DFT results

Sr4Zn2SbAsBi2 (Cm) was studied in DFT (PBEsol), where its bulk modulus B<sub>0</sub> equals 33 GPa.
Within HSE06 hybrid DFT, Mg<sub>4</sub>KSb<sub>3</sub> (R-3m) ((0001) in-plane biaxial strain of +3%) is found to have a theoretical minimum direct energy gap of 1.066 eV, a strain energy per atom of 13.88 meV per atom and a direction-averaged in-plane stress σ<sub>ip</sub> (positive for tension) of 2.297 GPa.
Within SOGGA, ordered PbSi<sub>0.5</sub>Ge<sub>1.5</sub> (Cm) is found to have an E<sub>f</sub> of 0.25 eV/atom.
Within r2SCAN-L, Pb<sub>2</sub>Co<sub>2</sub>Sr (I4/mmm) (remark: doubtful: it includes the strain energy of another functional's geometry) is found to have an E<sub>f</sub> of 0.12 eV/atom.
Within HSE06 hybrid DFT, wurtzite Si<sub>0.5</sub>Ge<sub>0.5</sub> (P6<sub>3</sub>mc) ((0001) in-plane biaxial strain of -1.2%) is found to have a theoretical minimum direct energy gap of 1.374 eV.
Within HSE06 hybrid DFT, SrEuSb<sub>2</sub>As<sub>2</sub> (Pm) is found to have a theoretical bandgap energy of 0.00 eV.
γ-InSe (R3m) ((0001) in-plane biaxial strain of +2.4%) was studied in r2SCAN+D3(BJ), where its lowest zone-center optical phonon frequency (negative if imaginary) equals 40.92 cm-1.
Within r2SCAN+rVV10, alpha-PbO (P4/nmm) (uniaxial strain ε = -3% along [001]) (remark: doubtful: the pseudopotential, basis or grid may have caused an error) is found to have a strain energy per atom of 1.556 meV per atom and a σ<sub>uniaxial</sub> (tensile > 0) of -0.610 GPa.
Ta5NbAs2P4 (P1) was studied in DFT (PBEsol), where its cell volume per atom equals 16.0 A^3/atom.
Pd<sub>2</sub>ZrY (Amm2) was studied in HSE06 hybrid DFT, where its near-Fermi-level density of states (DOS, window half-width ≈ 0.2 eV) equals 0.517 states/eV per atom and its mean Fermi speed equals 4.525 10⁵ m/s.
Within DFT (PBEsol), Ni3PtAl8 (Pm-3m) is found to have a cell volume per atom of 15.4 A^3/atom.
Nb<sub>2</sub>CSe<sub>2</sub> (R-3m) was studied in r2SCAN+D3(BJ)+SOC, where its cell volume per atom equals 17.3 A^3/atom.
Within HSE06 hybrid DFT, Ni<sub>2</sub>W<sub>3</sub> (C2/m) is found to have a bulk modulus B<sub>0</sub> of 289 GPa.
ordered In<sub>0.2</sub>Ga<sub>0.8</sub>As<sub>0.4</sub>Sb<sub>0.6</sub> (R3m) (uniaxial strain ε = +0.75% along [0001]) was studied in r2SCAN meta-GGA, where its cell volume per atom equals 27.7 A^3/atom.
Within optB86b-vdW, L12 Pd<sub>3</sub>Pt (remark: doubtful) is found to have a mean Fermi speed of 2.545 10⁵ m/s.
Al<sub>2</sub>GaAs<sub>3</sub> (C222<sub>1</sub>) was studied in PET-OMat-S (machine-learned potential), where its lowest zone-center optical phonon frequency (negative if imaginary) equals 75.17 cm-1, its Tr(κ<sub>L</sub>)/3 at 300 K equals 31.23 W m⁻¹ K⁻¹ and its isotopically pure lattice thermal conductivity κ<sub>pure</sub> at 300 K, averaged over x, y and z equals 31.56 W m⁻¹ K⁻¹.